DFT results

Task: estimate the GFN1-xTB (tight binding) result for In4Ga2P5As (P3m1) (+4.5% uniaxial strain along [1-100]).
Answer: atomic volume 25.4 Å³/atom

Q: What does rVV10 give for Nb2WSe6 (C2/m)?
A: The atomic volume is 22.6 Å³/atom.

Q: What does optB86b-vdW give for Nb3Ru4Zn (R-3m)?
A: The average DOS within approximately ±0.2 eV of the Fermi level is 0.608 states/eV per atom.

Q: What does MACE-MPA-0 (machine-learned potential) give for a two-dimensional (2D) nanosheet of ScGeBiTe4 (isotropic in-plane strain of +3%)?
A: The total energy per atom referenced to zero strain is 10.48 meV/atom and the mean in-plane 2D stress (positive = tensile) is 2.368 N/m.